Simulation summary

Q: What does r2SCAN+rVV10 give for Na8Li15F23 (space group P-1)?
A: The bulk modulus B is 38 GPa.

Task: estimate the DFT (r2SCAN) result for Cs2ZrO3 (space group Cmcm, no. 63).
Answer: crystallographic density D_x 5.15 g/cc, energy above the convex hull of competing phases -70 meV per atom and cohesive energy E_c 5.26 eV atom⁻¹
When it is measured, the density is 5.2 g/cm³ (orthorhombic, theoretical (X-ray) density).

Task: estimate the DFT (r2SCAN) result for BaC6 (space group P63/mmc, no. 194).
Answer: bulk modulus B 145 GPa

Q: What does rev-vdW-DF2 give for Li2Ba2LaN3 (space group P3m1, no. 156) (species: BN)?
A: The energy given off on taking up solid BN is 1.16 eV per formula unit of BN and the first-step BN uptake by mass is 5.3 %.

Task: estimate the r2SCAN+U result for Ag2Mn3Cl8 (space group R-3m, no. 166).
Answer: theoretical min. direct gap 3.45 eV

Q: What does hybrid DFT (HSE06) give for RhPSe (space group P213, no. 198)?
A: The theoretical band-gap energy is 1.86 eV.

Q: What does DFT (r2SCAN) give for KPuO2(CO3) (space group P63/mmc, no. 194)?
A: The formation enthalpy is -2.46 eV atom⁻¹.

Task: estimate the PBE0 result for SmB3O6 (space group C2/c, no. 15) (remark: 4f moments left out).
Answer: net magnetization 0.00 μB/atom